{"compound": "low-cristobalite SiO2(101) with 4.9 single silanol groups per square nanometre", "system": "reaction O-Zr(C5H5)(NMe2)2* → O-Zr(C5H5)(NMeCH2)* + HNMe2 (hydrogen transfer between ligands; following O-H* + ZrCp(NMe2)3 → O-Zr(C5H5)(NMe2)2* + HNMe2; the grafted Zr is bonded to one O of the surface), 1.63 nm² supercell", "method": "ωB97M-V//r²SCAN+rVV10", "remark": "not checked against measurements", "reaction energy to the adsorbed products, before desorption [eV]": 0.62}
{"compound": "the reaction CH2CHC(O)CHCCHC* → CHCHC(O)CHCCHC* + H* on Ru(0001)", "method": "r²SCAN+rVV10//rev-vdW-DF2", "remark": "not checked against measurements", "surface reaction energy ΔE, each adsorbate in its own cell [eV]": -0.30}
{"compound": "reaction Mo(cyclo[C(CHCH3)CHCHCHCHCH])(PhEt)* → Mo(PhEt)* + cyclo[C(CHCH3)CHCHCHCHCH]* on Mo(321)", "system": "PhEt: ethylbenzene", "method": "rev-vdW-DF2", "remark": "this method puts whole depositions too far uphill; close to its periodic image, so may depend on the cell's size", "surface reaction energy ΔE, each adsorbate in its own cell [eV]": -0.65}